{"formula": "H_i near the a-SiO2/a-InGaZnO4 interface", "case": "depth of 1.0 Å in amorphous InGaZnO4 from interface 1, 1 O neighbor(s) in charge state +1, 2 Ga neighbor(s) in charge state -1", "xc": "hybrid DFT (HSE06)", "remark": "one site in one model; a metastable level; the glass itself may hold the carrier; this method missed its lab check", "transition level above valence band of amorphous InGaZnO4 (0/-1) [eV]": 1.68, "transition level below conduction band of amorphous InGaZnO4 (0/-1) [eV]": 0.95, "transition level above valence band of amorphous SiO2 (0/-1) [eV]": 2.05, "transition level below conduction band of amorphous SiO2 (0/-1) [eV]": 5.42}
{"formula": "an O vacancy near the interface of amorphous Al2O3 on amorphous InGaZnO4", "case": "6.4 Å into the amorphous InGaZnO4 from interface 1", "xc": "HISS", "remark": "one site in one model; one charge is only metastable; the glass itself may hold the carrier; the defect moves or rebonds away from this site; a lower structure may be missing; the same calculation in HSE06 missed its lab check", "transition level above valence band of amorphous InGaZnO4 (+2/+1) [eV]": 4.22}